| formula | space group | method | calculated minimum vertical gap between the valence and conduction bands [eV] | crystallographic density D_x [g/cm^3] | energy above the lowest-energy combination of other phases [meV per atom] |
|---|---|---|---|---|---|
| CaCdHf2O6 | R-3 | HSE06 | 5.35 | 7.53 | 13 |